First-principles data

formula	space group	functional	computed VBM–CBM gap [eV]
monoclinic Rb3BAs2	C2/c	r²SCAN	1.81